Computed values

Calculations on the bond scission step Al(CH3)2Cl* → Al(CH3)2* + Cl* on the Al/Sc-terminated (111) facet of Al3Sc at an initial coverage of 7.7 Br* per nm² (surface cell area 1.16 nm²) with r²SCAN+rVV10//rev-vdW-DF2 (remark: the same calculation in rev-vdW-DF2 missed its lab check on clean surfaces' barriers; the saddle has no imaginary mode on a rigid slab; the saddle is mainly another motion than the bond's breaking) yield an activation barrier relative to the adsorbed reactant of 1.00 eV.
With DD-r²SCAN, we obtain for iron at the aluminum position in AlN (total magnetic moment 4 μB for q = +1 and 5 μB for q = 0) (remark: from an extrapolated curve; such barriers missed their lab check, and real ones can be far lower) a ΔEb for hole capture, q = 0 (classical, from potential energy curves along the configuration coordinate) of 0.01 eV.